DFT results

According to r2SCAN meta-GGA, Ca3TiTa3N8 [R-3m, #166] has a mean Bader basin volume (Ca) of 11.6 Å³, a mean Bader basin volume (Ti) of 7.4 Å³, a mean Bader basin volume (Ta) of 10.1 Å³ and a mean Bader basin volume (N) of 14.3 Å³.
At the r2SCAN meta-GGA level, Rh12Si5 [I4/m, #87] shows a mean Bader basin volume (Rh) of 15.3 Å³ and a mean Bader basin volume (Si) of 9.3 Å³.
According to r2SCAN meta-GGA, La3Cu4Ga2 [C2/m] has a mean Bader basin volume (La) of 24.4 Å³, a mean Bader basin volume (Cu) of 18.0 Å³ and a mean Bader basin volume (Ga) of 21.4 Å³.
According to r2SCAN meta-GGA, Ta3V2Ga3 [P63/mcm, #193] has a mean Bader basin volume (Ta) of 17.1 Å³, a mean Bader basin volume (V) of 11.2 Å³ and a mean Bader basin volume (Ga) of 16.8 Å³.